Simulation summary

[r2SCAN] Ra2AuSb (space group Fm-3m): formation energy from the elements = -1.00 eV/atom
[HSE06+D3] LiCuO2 (space group R-3m): formation energy from the elements = -1.11 eV/atom
[HSE06] CaCuSF (space group P4/nmm): formation energy from the elements = -2.22 eV/atom
[r2SCAN] W3Mn3Be2B (space group P-62m): formation energy from the elements = -0.17 eV/atom
[r²SCAN+D3] IrSI (space group F-43m): formation energy from the elements = -0.29 eV/atom
[r2SCAN] CsLuO2 (space group P6_3/mmc): formation energy from the elements = -2.86 eV/atom
[r²SCAN+rVV10] manganese chromate (MnCrO4) (space group P2_1/c): formation energy from the elements = -2.14 eV/atom
[r²SCAN+D4] Nb2Te2ICl5 (space group P2): formation energy from the elements = -1.17 eV/atom
[r2SCAN] LaPt2Si2 (space group I4/mmm): formation energy from the elements = -1.14 eV/atom
[r2SCAN] Ba4PbBi3O12 (space group R-3): formation energy from the elements = -1.97 eV/atom
[r2SCAN] HfNiBe4 (space group P-6m2): formation energy from the elements = -0.35 eV/atom
[r2SCAN] lithium hexafluoroaluminate (Li3AlF6) (space group C2/m): formation energy from the elements = -3.43 eV/atom; vs experiment: Li3AlF6 (B): formation enthalpy = -808.7 kcal/mol (298 K)
[PBEsol] YFeSi (space group P4/nmm): formation energy from the elements = -0.70 eV/atom
[r²SCAN+rVV10] Tl2PtS2 (space group Cmc2_1): formation energy from the elements = -0.43 eV/atom
[r2SCAN] Li3TlHg2Te4 (space group I-4m2): formation energy from the elements = -0.65 eV/atom
[PBE] ScTi3C4 (space group Pm-3m): formation energy from the elements = -0.63 eV/atom
[PBE] NbGa5 (space group I4/mmm): formation energy from the elements = -0.17 eV/atom
[r²SCAN+U] FeCrVO7 (space group P1): formation energy from the elements = -1.85 eV/atom
[r²SCAN+U] Na2Sr3V2F12 (space group C2/m): formation energy from the elements = -3.54 eV/atom
[r²SCAN+rVV10] BaMg5Sb4 (space group I-4m2): formation energy from the elements = -0.69 eV/atom
[r²SCAN+rVV10] RbMoO2F3 (space group Imma): formation energy from the elements = -2.71 eV/atom
[HSEsol] CsTlCd2Br6 (space group Fm-3m): formation energy from the elements = -1.14 eV/atom
[r2SCAN] MgSb2As2 (space group P2_1/c): formation energy from the elements = -0.24 eV/atom
[r²SCAN+rVV10] cesium monoantimonide (CsSb) (space group P2_12_12_1): formation energy from the elements = -0.62 eV/atom